{"compound": "TiPt3S6Te2", "space_group": "P3m1", "method": "DFT (LDA)", "net magnetic moment μ [μB per atom]": 0.00}
{"compound": "TiFe", "space_group": "Cmmm", "system": "on the lattice of MnFe", "method": "DFT-PBEsol", "net magnetic moment μ [μB per atom]": 0.28}
{"compound": "ZnNi2Cu3", "space_group": "P6/mmm", "system": "on the lattice of MgNi2Cu3", "method": "DFT-PBEsol", "net magnetic moment μ [μB per atom]": 0.00}
{"compound": "NiCu", "space_group": "Pm-3m", "method": "r2SCAN+SOC", "net magnetic moment μ [μB per atom]": 0.11}
{"compound": "MoFeCoPb", "space_group": "F-43m", "method": "PBEsol+SOC", "net magnetic moment μ [μB per atom]": 0.73}
{"compound": "ScTiMn4", "space_group": "F-43m", "system": "-1% biaxial strain in the (111) plane", "method": "WC", "net magnetic moment μ [μB per atom]": 0.25}
{"compound": "AgFeSe2", "space_group": "I-42d", "system": "on the lattice of AgFeS2", "method": "DFT-HSE06", "net magnetic moment μ [μB per atom]": 0.00}
{"compound": "MgMnCr4Se8", "space_group": "F-43m", "method": "DFT (LDA)", "net magnetic moment μ [μB per atom]": 1.21}